Q: What does PET-OMAD-S (machine-learned potential) give for Ti$_2$CN (P4/mmm)?
A: The bulk modulus B$_0$ is 259 GPa.

Q: What does PET-OMAD-S (machine-learned potential) give for K5Na3S4 (P-43m)?
A: The bulk modulus B$_0$ is 23 GPa.

Q: What does PET-OMAD-S (machine-learned potential) give for Mg$_4$Se$_3$S (Pm$\bar{3}$m)?
A: The bulk modulus B$_0$ is 67 GPa.

Task: estimate the GGA-PBEsol result for alpha-Sn (Fd$\bar{3}$m) (+1% biaxial strain in the (001) plane).
Answer: bulk modulus B$_0$ 40 GPa
In the lab, unstrained Sn (α (diamond cubic), Fd-3m) shows a bulk modulus of 42.6 GPa.

Task: estimate the GGA-PBEsol result for TiN.
Answer: bulk modulus B$_0$ 301 GPa
As measured, it has a bulk modulus of 288 GPa (rock salt (B1)).

Q: What does GGA-PBEsol give for hexagonal diamond Si (P6$_3$/mmc)?
A: The bulk modulus B$_0$ is 94 GPa.
Experiment gives Si (diamond, Fd-3m) a bulk modulus of 99 GPa.

Task: estimate the GGA-PBEsol result for fluorite-type SrF$_2$ (at 3 GPa).
Answer: bulk modulus B$_0$ 87 GPa
As measured, SrF2 (fluorite, Fm-3m) at ambient pressure has a bulk modulus of 69.44 GPa (295 K, isothermal, ultrasonic pulse).

Task: estimate the GGA-PBEsol result for GaInN2 (R3m).
Answer: bulk modulus B$_0$ 155 GPa